Computed values

Crystal	Space group	Case	Functional	Remark	Result	lab value
GaInPAs on Ga3InAs4 at +0.75% strain, cation first	-	-	our DFT code (PBE)	positive if it keeps its carrier in the second material	conduction band offset 0.211 eV	-
Zr2WB6	P6/mmm	-	r2SCAN	the magnetic order is undecided	largest atomic moment 0.31 μB; magnetisation 0.06 T; size of the spin polarisation at Fermi level 8 %; lead of parallel spins over the best other order 4 meV per magnetic atom	-
monoclinic Tb2ThNi2	No. 12	hydrogen interstitial	r2SCAN	4f moments left out	binding energy of one added H atom 1.06 eV; volume that one added H atom takes up 2.0 Å³; change of the cell's net moment with one H atom added -0.82 μB	-
orthorhombic barium titanate	No. 57	no spin	r²SCAN+rVV10	-	calculated band gap 4.15 eV	BaTiO3 (P4mm): band gap = 3.2 eV (undoped)
tetragonal K2Na2Ca3H10	No. 139	-	r2SCAN	-	energy of formation -0.43 eV per atom	-
TmNiIn	P-62m	-	r2SCAN	-	density 9.85 g/cm³; energy above competing phases 8 meV/atom; states at Fermi level 0.85 per eV per atom	-
hexagonal Y2Fe2Br	No. 187	face: (0 0 1)	PET-OMat, on slabs that it relaxed and DFT didn't	-	mean surface energy of the equilibrium shape, from slabs that a learned potential alone relaxed 0.43 J/m²; share of the equilibrium shape on its main form of face, from slabs that a learned potential alone relaxed 72 %; flatness of the equilibrium shape, from slabs that a learned potential alone relaxed 5.56; elongation of the equilibrium shape, from slabs that a learned potential alone relaxed 1; sphericity of the equilibrium shape, from slabs that a learned potential alone relaxed 0.60; share of the equilibrium shape on {001}, from slabs that a learned potential alone relaxed 72 %	-
PtTl2	Fm-3m	-	r²SCAN+rVV10	-	density 13.91 g/cm³; energy above competing phases 19 meV/atom; cohesive energy 3.72 eV/atom; states at Fermi level 0.35 per eV per atom	-
sudburyite (palladium antimonide)	-	-	r2SCAN	-	net moment 0.00 μB per atom	-
KAgThCl6	P-6	-	r²SCAN+rVV10	-	energy of formation -2.10 eV per atom	-
monoclinic Tl2Sn2S3	No. 15	-	r²SCAN+rVV10	-	density 6.46 g/cm³; energy above competing phases 6 meV/atom; cohesive energy 3.46 eV/atom	Tl2Sn2S3 (monoclinic): density = 6.55 g/cm³ (X-ray)
tetragonal YRuGe(001) surface	No. 129	-	r2SCAN	-	surface energy 0.73 J/m²	-
silicon–germanium containing 5% germanium and 10^19.02 gallium atoms/cm³, grown at 700 °C in a hydrogen ambient of 10^0 bar	-	-	VASP (PBEsol with hybrid band edges)	-	log10 of the holes per cm³ 19.02; acceptor level 0.0413 eV; log10 of the compensating charge per cm³ 13.37; supersaturation 0.00487 eV	-
thorite (thorium silicate)	-	-	r2SCAN	-	density 6.65 g/cm³; energy above competing phases -19 meV/atom; cohesive energy 7.29 eV/atom	density = 6.668 g/cm³ (thorite (zircon type), 298 K, X-ray diffraction)
niccolite (nickel arsenide)	-	(10-10) face	PET-MAD, on a structure that it relaxed and DFT didn't	-	adsorption energy of H by a learned potential, which relaxed the structure -0.02 eV; adsorption energy of CH3 by a learned potential, which relaxed the structure 0.25 eV; adsorption energy of H less that of CH3 by a learned potential, which relaxed the structure -0.28 eV	-
tetragonal magnesium indium selenide	No. 82	-	r2SCAN	-	electronic permittivity by r2SCAN 5.98	-